With optB86b-vdW, we obtain for Y6Co4NiPd (I4/mmm) (remark: doubtful: it includes the strain energy of another functional's geometry) a ΔH_mix relative to Y₃Co₂Ni (P4/mmm) and Y₃Co₂Pd (P4/mmm) of 4.844 meV per atom.